First-principles data

According to r²SCAN shifted to the HSE06 gap, PbCl2-type thorium(IV) sulfide [Pnma] has a calculated E_onset − Eg of 0.87 eV, an absorption threshold for vertical transitions at α = 10 μm⁻¹ of 3.35 eV, an absorption coefficient at 589 nm from direct transitions of 0.086 per μm and an ideal PCE at 0.5 μm absorber thickness (direct transitions only) of 8.4 %.